Computed values

tetragonal BiSr3S4 in I4/mmm, (100) surface, 15.0-Å-thick slab | HSE06 (remark: doubtful) | work function: 2.08 eV